Calculations on MoP2 (space group Cmc21) with MS1 yield a formation enthalpy of -0.47 eV/atom.
With r2SCAN, we obtain for monoclinic PbCdSn$_{2}$TeSe$_{3}$ (space group C2) a formation enthalpy of -0.47 eV/atom.
Calculations on tetragonal Rh$_{3}$Ir$_{5}$ (space group I$\bar{4}$m2) with PET-OMAD-S (machine-learned potential) yield a formation enthalpy of -0.02 eV/atom.
With PBEsol, we obtain for tetragonal ScNbCoZn (space group P4mm) a formation enthalpy of -0.19 eV/atom.
With SevenNet-l3i5+D3(BJ) (machine-learned potential), we obtain for LaYO3 (space group R-3) (R-3 order with 50% unlike pairs) a formation enthalpy of -3.50 eV/atom.
With LDA, we obtain for SrBi2O4 (space group C2/m) (remark: doubtful: it includes the strain energy of another functional's geometry) a formation enthalpy of -1.93 eV/atom.
Calculations on tetragonal Ag$_{2}$CuAlTe$_{4}$ (space group I$\bar{4}$) with r2SCAN yield a formation enthalpy of -0.21 eV/atom.
With r2SCAN, we obtain for monoclinic Cs$_{4}$BiSbO$_{5}$ (space group Cm) a formation enthalpy of -1.58 eV/atom.
With PET-OMAD-S (machine-learned potential), we obtain for trigonal Cu$_{3}$In$_{2}$ (space group P$\bar{3}$m1) a formation enthalpy of 0.02 eV/atom.
With HSE06, we obtain for triclinic BeK$_{2}$SiTeSe$_{3}$ (space group P1) (remark: doubtful: it includes the strain energy of another functional's geometry) a formation enthalpy of -0.90 eV/atom.
Calculations on monoclinic Cd$_{2}$SnSe$_{3}$S (space group Cm) (50% unlike-species pairs, Cm ordering) with PET-OMAD-S (machine-learned potential) yield a formation enthalpy of -0.42 eV/atom.
With PBEsol, we obtain for cubic ZrRuCoGe (space group F$\bar{4}$3m) a formation enthalpy of -0.48 eV/atom.